DFT results

1. Au$_{3}$F$_{8}$(10$\bar{1}$) (P2$_{1}$/c), F-terminated, with AuF$_{2}$ beneath: r2SCAN+rVV10 outward displacement of the outermost F atoms relative to the slab centre -0.05 Å
2. EuMo6S8 (P-1), (1-10) surface, ending in half a plane of S over S: r2SCAN outward displacement of the outermost S atoms relative to the slab centre 0.09 Å
3. Nb3In (Pm-3n), (100) surface, ending in half a plane of Nb over Nb2In: r2SCAN outward displacement of the outermost Nb atoms relative to the slab centre -0.15 Å
4. Ba2SrIrO6 (C2/m), (20-1) surface, ending in half a plane of Sr over BaO2: r2SCAN outward displacement of the outermost Sr atoms relative to the slab centre -0.09 Å
5. NaInO$_{2}$ (sodium indate) (R$\bar{3}$m), (0001) surface, terminated by a half layer of Na, with O beneath: r2SCAN outward displacement of the outermost Na atoms relative to the slab centre -0.33 Å
6. Yb$_{2}$O$_{2}$(CN$_{2}$) (P$\bar{3}$m1), (10$\bar{1}$0) surface, terminated by a half layer of CN$_{2}$, with YbO beneath: r2SCAN outward displacement of the outermost C atoms relative to the slab centre -0.25 Å
7. ullmannite (nickel antimony sulfide), (210) surface, terminated by 2 Sb, with Ni beneath: r2SCAN outward displacement of the outermost Sb atoms relative to the slab centre -0.01 Å
8. Bi$_{3}$SbTe$_{6}$(10$\bar{1}$) (P2$_{1}$/m), Te-terminated, with Bi beneath: r2SCAN+rVV10 outward displacement of the outermost Te atoms relative to the slab centre 0.05 Å